Calculated properties

r2SCAN meta-GGA predicts that EuO(OH) (P21/m) has a formation energy of -2.40 eV per atom.
r2SCAN meta-GGA gives orthorhombic NbNiPd2 (Pmmn, No. 59) an electrons per atom (filled shells, Nb 4d) of 4.2, a band centre from the Fermi level (filled shells, Nb 4d) of -3.00 eV, an electrons per atom (filled shells, Ni 3d) of 8.8, a band centre from the Fermi level (filled shells, Ni 3d) of -1.74 eV, an electrons per atom (filled shells, Pd 4d) of 9.2 and a band centre from the Fermi level (filled shells, Pd 4d) of -3.75 eV.
r2SCAN meta-GGA gives orthorhombic GaF3 (Pnma, No. 62) a mean Bader charge (Ga) of 2.25 e and a mean Bader charge (F) of -0.75 e.
r2SCAN meta-GGA gives pyrite-type CdS2 (Pa-3, No. 205) a nearest neighbours (S–S) of 2.08 Å and a nearest neighbours (Cd–S) of 2.71 Å.